Computed values

crystal & system & theory & remark & enthalpy minus the summed enthalpies of the isolated reactants, all at 298 K [kJ/mol] \\
\hline
product complex of the gas-phase ligand exchange Ti(CH3)2Cp2 + BH3 → TiH(CH3)Cp2 + BH2CH3 & singlet & ωB97M-V//ωB97X-D3(BJ) & not checked against measurements & -168.1 \\
reactant adduct in the vapor-phase protolysis step Al(C2H5)2F + HF → Al(C2H5)F2 + C2H6 & singlet & r²SCAN-D4//ωB97X-D3(BJ) & not checked against measurements & -54.8 \\
the product complex of the gas-phase ligand exchange Ru(acac)2(CO)2 + SiH2I2 → Ru(acac)I(CO)2 + SiH2IOC(CH3)(CHC(CH3)(O)) & singlet; acac: acetylacetonate & ωB97M-V//ωB97X-D3(BJ) & not checked against measurements & -97.5 \\
intermediate of the gas-phase oxidative addition Ru(CH3)Cp(CO) + CH4 → RuH(CH3)2Cp(CO) & singlet, with both the old and the new bonds & PW6B95-D3(BJ)//ωB97X-D3(BJ) & not checked against measurements & -17.1 \\
reactant complex of the gas-phase insertion ScCp2Cl + SiF2 → Sc(SiClF2)Cp2 & singlet & PBE0-D3(BJ)//ωB97X-D3(BJ) & not checked against measurements & -102.0 \\
product complex of the gas-phase protolysis NbCp(CO)4 + HI → NbI(CO)4 + CpH & singlet & r²SCAN-D4//ωB97X-D3(BJ) & not checked against measurements & 12.3 \\
reactant complex (RC) for the abstraction Ta(CH3)3Cl2(g) + CH3(g) → Ta(CH2)(CH3)2Cl2(g) + CH4(g) & doublet & ωB97M-V//ωB97X-D3(BJ) & not checked against measurements & -2.2 \\
reactant-side complex in the gas-phase protolytic ligand exchange HfI4 + (CH3)2NNH2 → Hf(CH3N(CH3)NH)I3 + HI & singlet & ωB97M-V//ωB97X-D3(BJ) & not checked against measurements & -106.3 \\
the reactant complex of the gas-phase protolysis MoOCl3 + (CH3)2NNH2 → MoO(CH3N(CH3)NH)Cl2 + HCl & doublet & r²SCAN-D4//ωB97X-D3(BJ) & not checked against measurements & -129.4 \\
product complex of the gas-phase protolysis Ir(EtCp)(CO)2 + HCl → IrCl(CO)2 + EtCpH & singlet; EtCpH: 1-ethylcyclopentadiene & PW6B95-D3(BJ)//ωB97X-D3(BJ) & not checked against measurements & -24.7 \\
the reactant complex of the gas-phase abstraction Ti(CH3CH(CH3)O)4 + OH → Ti(CH3CH(CH2)O)(CH3CH(CH3)O)3 + H2O & doublet & r²SCAN-D4//ωB97X-D3(BJ) & not checked against measurements & -84.6 \\
an intermediate of the gas-phase ligand exchange Ti(CH3)Cl3 + Zn(C2H5)2 → Ti(C2H5)Cl3 + Zn(C2H5)(CH3) & singlet, whose only reacting bonds are the old Ti-C and the new Ti-C, off the path & PW6B95-D3(BJ)//ωB97X-D3(BJ) & not checked against measurements & -48.7 \\
pre-reaction complex for the gas-phase abstraction reaction Al(C2H5)3 + O → Al(C2H4)(C2H5)2 + OH & triplet & r²SCAN-D4//ωB97X-D3(BJ) & not checked against measurements & -238.7 \\
an intermediate of the gas-phase ligand exchange Ru(acac)3 + BH3 → RuH(acac)2 + BH2OC(CH3)(CHC(CH3)(O)) & doublet, with both the old and the new bonds; acac: acetylacetonate & ωB97M-V//ωB97X-D3(BJ) & not checked against measurements & -66.9 \\
encounter complex in the gas-phase silyl-transfer reaction between ScBr3 and Si2Cl6 yielding Sc(SiCl3)Br2 and SiBrCl3 & singlet & PBE0-D3(BJ)//ωB97X-D3(BJ) & not checked against measurements & -58.2 \\
prereaction complex for gas-phase formation of RuH(OH)Cl4 from RuCl4 and H2O by oxidative addition (OA) & singlet & PBE0-D3(BJ)//ωB97X-D3(BJ) & not checked against measurements; a ground state's spin is unsure & -52.1 \\